Within r²SCAN with a full core hole, an O atom (neighbours Ga at 1.84 Å (which has 4 O), Ga at 1.92 Å (5 O), In at 2.08 Å (6 O)) in amorphous indium gallium zinc oxide with an atomic ratio of In:Ga:Zn = 3:2:1 (defect-free, quenched sample 3, 1 eV broadening, energy scale calibrated to ZnO's measured peak) (remark: not checked against measurements; a learned potential made the glass) is found to have an O K-edge absorption cross section at the 1st of 4 peaks of 0.92 Mb, an oxygen K-edge photoabsorption cross section at peak 2 of 4 of 0.81 Mb, a σ_abs at the 3rd of 4 O K-edge peaks of 0.83 Mb and an O K-edge XAS peak cross-section (peak 4 of 4) of 0.66 Mb. Within r²SCAN with half a core hole, an O atom (neighbours Ga at 2.07 Å (which has 5 O), In at 2.15 Å (6 O), In at 2.23 Å (5 O), In at 2.30 Å (6 O)) in amorphous In-Ga oxide (In:Ga = 2:1) (defect-free, quenched sample 5, 1 eV broadening, energy scale calibrated to ZnO's measured peak) (remark: not checked against measurements; a learned potential made the glass) is found to have an O K-edge absorption cross section at the 1st of 2 peaks of 1.45 Mb and an oxygen K-edge photoabsorption cross section at peak 2 of 2 of 0.72 Mb. Within r²SCAN with a full core hole, an O atom (neighbours Ga at 1.86 Å (which has 5 O), Zn at 1.93 Å (4 O), Zn at 1.95 Å (5 O); 3.22 Å from the defect) at an O vacancy (charge +2; the missing O was bonded to 1 Ga and 3 Zn; nearest metals Ga at 2.5 Å, Zn at 2.6 Å, Zn at 2.7 Å, Zn at 2.8 Å and Ga at 3.6 Å) in amorphous Ga-Zn oxide (Ga:Zn = 1:1) (1 eV broadening, energy scale calibrated to ZnO's measured peak) (remark: not checked against measurements; a learned potential made the glass; includes a lasting rearrangement of the glass) is found to have an O K-edge absorption cross section at the 1st of 3 peaks of 1.17 Mb, an oxygen K-edge photoabsorption cross section at peak 2 of 3 of 0.93 Mb and a σ_abs at the 3rd of 3 O K-edge peaks of 0.46 Mb. The mean spectrum of 8 random O atoms in amorphous In-Ga-O with In:Ga = 1:2 (defect-free, quenched sample 7, 1 eV broadening, energy scale calibrated to ZnO's measured peak) was studied in LAK with a full core hole on r²SCAN geometries (remark: not checked against measurements; a learned potential made the glass), where its oxygen K-shell absorption cross-section σ at the spectrum's only peak equals 0.95 Mb. An O atom (of a hydroxyl; neighbours In at 2.15 Å (which has 6 O), In at 2.19 Å (6 O), In at 2.48 Å (6 O); H at 0.964 Å; 0.96 Å from the defect) at interstitial H (charge +1; as a hydroxyl; nearest metals In at 2.6 Å, Zn at 2.7 Å, In at 2.8 Å, Ga at 3.0 Å and In at 3.1 Å) in InGaZnO4 in a low-density amorphous state at 5.53 g/cm³ (1 eV broadening, energy scale calibrated to ZnO's measured peak) was studied in LAK with a full core hole on r²SCAN geometries (remark: not checked against measurements; a learned potential made the glass), where its O K-edge absorption cross section at the 1st of 2 peaks equals 1.27 Mb and its oxygen K-edge photoabsorption cross section at peak 2 of 2 equals 0.83 Mb. Within LAK with a full core hole on r²SCAN geometries, an O atom (of a hydroxyl; neighbours Zn at 2.07 Å (which has 4 O), In at 2.22 Å (6 O), In at 2.35 Å (6 O); H at 0.974 Å; 0.97 Å from the defect) at interstitial H (charge +1; as a hydroxyl; nearest metals Zn at 2.4 Å, In at 2.5 Å, Zn at 2.5 Å, In at 2.6 Å and Zn at 3.0 Å) in amorphous In-Zn oxide (In:Zn = 1:3) (1 eV broadening, energy scale calibrated to ZnO's measured peak) (remark: not checked against measurements; a learned potential made the glass) is found to have an O K-edge absorption cross section at the 1st of 3 peaks of 1.61 Mb, an oxygen K-edge photoabsorption cross section at peak 2 of 3 of 0.94 Mb and a σ_abs at the 3rd of 3 O K-edge peaks of 0.40 Mb. An O atom (of a hydroxyl; neighbours In at 2.12 Å (which has 5 O), In at 2.21 Å (6 O); H at 0.993 Å; 0.99 Å from the defect) at interstitial H (charge +1; as a hydroxyl; nearest metals In at 2.6 Å, In at 2.7 Å, In at 2.8 Å, In at 2.9 Å and In at 3.1 Å) in amorphous In-Zn-O with In:Zn = 5:1 (1 eV broadening, energy scale calibrated to ZnO's measured peak) was studied in LAK with a full core hole on r²SCAN geometries (remark: not checked against measurements; a learned potential made the glass), where its O K-edge absorption cross section at the 1st of 2 peaks equals 0.70 Mb and its oxygen K-edge photoabsorption cross section at peak 2 of 2 equals 1.32 Mb. An O atom (of a hydroxyl; neighbours Zn at 1.90 Å (which has 4 O), Zn at 2.03 Å (4 O), In at 2.35 Å (5 O); H at 1.002 Å; 1.0 Å from the defect) at interstitial H (charge +1; as a hydroxyl; nearest metals Zn at 2.5 Å, Zn at 2.5 Å, In at 2.7 Å, In at 3.0 Å and In at 3.0 Å) in amorphous In-Zn-O with In:Zn = 1:1 (1 eV broadening, energy scale calibrated to ZnO's measured peak) was studied in r²SCAN with a full core hole (remark: not checked against measurements; a learned potential made the glass), where its O K-edge absorption cross section at the 1st of 2 peaks equals 0.75 Mb and its oxygen K-edge photoabsorption cross section at peak 2 of 2 equals 1.74 Mb. Within r²SCAN with half a core hole, an O atom (neighbours Zn at 1.98 Å (which has 4 O), Zn at 1.98 Å (5 O), Zn at 2.10 Å (4 O), In at 2.22 Å (5 O)) in amorphous In-Zn-O with In:Zn = 1:5 (defect-free, quenched sample 1, 1 eV broadening, energy scale calibrated to ZnO's measured peak) (remark: not checked against measurements; a learned potential made the glass) is found to have an O K-edge absorption cross section at the 1st of 3 peaks of 1.25 Mb, an oxygen K-edge photoabsorption cross section at peak 2 of 3 of 0.62 Mb and a σ_abs at the 3rd of 3 O K-edge peaks of 0.66 Mb. An O atom (neighbours Ga at 1.89 Å (which has 4 O), Ga at 1.94 Å (4 O), Ga at 2.00 Å (6 O), Zn at 2.26 Å (5 O)) in amorphous indium gallium zinc oxide with an atomic ratio of In:Ga:Zn = 1:4:1 (defect-free, quenched sample 8, 1 eV broadening, energy scale calibrated to ZnO's measured peak) was studied in r²SCAN with half a core hole (remark: not checked against measurements; a learned potential made the glass), where its O K-edge absorption cross section at the 1st of 3 peaks equals 1.16 Mb, its oxygen K-edge photoabsorption cross section at peak 2 of 3 equals 1.16 Mb and its σ_abs at the 3rd of 3 O K-edge peaks equals 0.41 Mb. An O atom (neighbours In at 2.13 Å (which has 5 O), In at 2.16 Å (5 O), In at 2.23 Å (6 O), In at 2.27 Å (6 O); 2.84 Å from the defect) at an O vacancy (charge 0; the missing O was bonded to 1 In, 1 Ga and 1 Zn; nearest metals Ga at 1.7 Å, Zn at 1.7 Å, In at 2.2 Å, In at 3.0 Å and Zn at 3.3 Å) in amorphous indium gallium zinc oxide with an atomic ratio of In:Ga:Zn = 2:1:3 (1 eV broadening, energy scale calibrated to ZnO's measured peak) was studied in r²SCAN with half a core hole (remark: not checked against measurements; a learned potential made the glass), where its O K-edge absorption cross section at the 1st of 2 peaks equals 0.89 Mb and its oxygen K-edge photoabsorption cross section at peak 2 of 2 equals 1.29 Mb. An O atom (neighbours In at 2.07 Å (which has 5 O), In at 2.13 Å (6 O), In at 2.17 Å (5 O), In at 2.25 Å (5 O)) in amorphous In-Zn-O with In:Zn = 2:1 (defect-free, quenched sample 6, 1 eV broadening, energy scale calibrated to ZnO's measured peak) was studied in r²SCAN with half a core hole (remark: not checked against measurements; a learned potential made the glass), where its O K-edge absorption cross section at the 1st of 4 peaks equals 1.01 Mb, its oxygen K-edge photoabsorption cross section at peak 2 of 4 equals 0.94 Mb, its σ_abs at the 3rd of 4 O K-edge peaks equals 0.75 Mb and its O K-edge XAS peak cross-section (peak 4 of 4) equals 0.49 Mb. Within r²SCAN with a full core hole, an O atom (neighbours Ga at 1.81 Å (which has 4 O), Ga at 1.84 Å (4 O), In at 2.25 Å (6 O)) in amorphous In-Ga oxide (In:Ga = 1:5) (defect-free, quenched sample 8, 1 eV broadening, energy scale calibrated to ZnO's measured peak) (remark: not checked against measurements; a learned potential made the glass) is found to have an O K-edge absorption cross section at the 1st of 2 peaks of 0.90 Mb and an oxygen K-edge photoabsorption cross section at peak 2 of 2 of 1.17 Mb. Within r²SCAN with a full core hole, an O atom (neighbours Ga at 1.84 Å (which has 4 O), Zn at 1.89 Å (4 O), Ga at 1.90 Å (4 O); 2.04 Å from the defect) at an O vacancy (charge +2; the missing O was bonded to 1 Ga and 2 Zn; nearest metals Zn at 1.9 Å, Ga at 2.2 Å, Zn at 2.6 Å, Ga at 3.2 Å and Ga at 3.9 Å) in amorphous Ga-Zn-O with Ga:Zn = 1:2 (1 eV broadening, energy scale calibrated to ZnO's measured peak) (remark: not checked against measurements; a learned potential made the glass; includes a lasting rearrangement of the glass) is found to have an oxygen K-shell absorption cross-section σ at the spectrum's only peak of 1.18 Mb. An O atom (neighbours Ga at 1.89 Å (which has 5 O), Zn at 2.00 Å (4 O), In at 2.09 Å (6 O)) in amorphous indium gallium zinc oxide with an atomic ratio of In:Ga:Zn = 3:1:1 (defect-free, quenched sample 6, 1 eV broadening, energy scale calibrated to ZnO's measured peak) was studied in LAK with a full core hole on r²SCAN geometries (remark: not checked against measurements; a learned potential made the glass), where its O K-edge absorption cross section at the 1st of 3 peaks equals 0.89 Mb, its oxygen K-edge photoabsorption cross section at peak 2 of 3 equals 0.81 Mb and its σ_abs at the 3rd of 3 O K-edge peaks equals 0.39 Mb. Within r²SCAN with a full core hole, an O atom (neighbours Ga at 2.09 Å (which has 5 O), In at 2.13 Å (5 O), In at 2.25 Å (5 O), In at 2.51 Å (6 O)) in amorphous In-Ga-O with In:Ga = 1:1 (defect-free, quenched sample 8, 1 eV broadening, energy scale calibrated to ZnO's measured peak) (remark: not checked against measurements; a learned potential made the glass) is found to have an O K-edge absorption cross section at the 1st of 3 peaks of 1.00 Mb, an oxygen K-edge photoabsorption cross section at peak 2 of 3 of 0.84 Mb and a σ_abs at the 3rd of 3 O K-edge peaks of 0.64 Mb. An O atom (neighbours Ga at 1.89 Å (which has 4 O), Zn at 1.91 Å (4 O), Zn at 1.98 Å (4 O), Zn at 2.08 Å (4 O)) in amorphous Ga-Zn-O with Ga:Zn = 1:5 (defect-free, quenched sample 2, 1 eV broadening, energy scale calibrated to ZnO's measured peak) was studied in r²SCAN with a full core hole (remark: not checked against measurements; a learned potential made the glass), where its O K-edge absorption cross section at the 1st of 3 peaks equals 1.12 Mb, its oxygen K-edge photoabsorption cross section at peak 2 of 3 equals 1.17 Mb and its σ_abs at the 3rd of 3 O K-edge peaks equals 0.47 Mb. An O atom (of a hydroxyl; neighbours In at 2.24 Å (which has 6 O), In at 2.25 Å (5 O), Zn at 2.27 Å (5 O); H at 0.970 Å; 0.97 Å from the defect) at interstitial H (charge +1; as a hydroxyl; nearest metals In at 2.6 Å, In at 2.6 Å, Zn at 2.7 Å, Zn at 2.7 Å and In at 3.0 Å) in amorphous In-Ga-Zn oxide (In:Ga:Zn = 5:1:6) (1 eV broadening, energy scale calibrated to ZnO's measured peak) was studied in LAK with a full core hole on r²SCAN geometries (remark: not checked against measurements; a learned potential made the glass), where its O K-edge absorption cross section at the 1st of 3 peaks equals 1.49 Mb, its oxygen K-edge photoabsorption cross section at peak 2 of 3 equals 1.00 Mb and its σ_abs at the 3rd of 3 O K-edge peaks equals 0.53 Mb. The mean spectrum of 8 random O atoms in amorphous indium gallium zinc oxide with an atomic ratio of In:Ga:Zn = 5:1:3 (defect-free, quenched sample 5, 1 eV broadening, energy scale calibrated to ZnO's measured peak) was studied in r²SCAN with half a core hole (remark: not checked against measurements; a learned potential made the glass), where its oxygen K-shell absorption cross-section σ at the spectrum's only peak equals 0.95 Mb. An O atom (neighbours Ga at 1.85 Å (which has 4 O), Ga at 1.93 Å (5 O), Ga at 1.98 Å (5 O)) in amorphous Ga-Zn-O with Ga:Zn = 5:1 (defect-free, quenched sample 1, 1 eV broadening, energy scale calibrated to ZnO's measured peak) was studied in r²SCAN with half a core hole (remark: not checked against measurements; a learned potential made the glass), where its O K-edge absorption cross section at the 1st of 3 peaks equals 1.07 Mb, its oxygen K-edge photoabsorption cross section at peak 2 of 3 equals 1.15 Mb and its σ_abs at the 3rd of 3 O K-edge peaks equals 0.62 Mb. Within r²SCAN with a full core hole, an O atom (neighbours Ga at 1.94 Å (which has 6 O), Ga at 1.97 Å (5 O), In at 2.06 Å (5 O); 2.81 Å from the defect) at an O vacancy (charge 0; the missing O was bonded to 2 In and 1 Ga; nearest metals In at 2.2 Å, In at 2.3 Å, Ga at 2.9 Å, In at 3.0 Å and Zn at 3.4 Å) in amorphous indium gallium zinc oxide with an atomic ratio of In:Ga:Zn = 2:3:1 (1 eV broadening, energy scale calibrated to ZnO's measured peak) (remark: not checked against measurements; a learned potential made the glass; it may ionize in a larger cell) is found to have an O K-edge absorption cross section at the 1st of 3 peaks of 0.49 Mb, an oxygen K-edge photoabsorption cross section at peak 2 of 3 of 0.94 Mb and a σ_abs at the 3rd of 3 O K-edge peaks of 0.87 Mb. Within LAK with a full core hole on r²SCAN geometries, an O atom (neighbours Zn at 1.99 Å (which has 4 O), Zn at 2.07 Å (4 O), In at 2.10 Å (5 O), In at 2.11 Å (5 O)) in amorphous In-Zn-O with In:Zn = 1:2 (defect-free, quenched sample 6, 1 eV broadening, energy scale calibrated to ZnO's measured peak) (remark: not checked against measurements; a learned potential made the glass) is found to have an O K-edge absorption cross section at the 1st of 3 peaks of 0.90 Mb, an oxygen K-edge photoabsorption cross section at peak 2 of 3 of 0.71 Mb and a σ_abs at the 3rd of 3 O K-edge peaks of 0.76 Mb.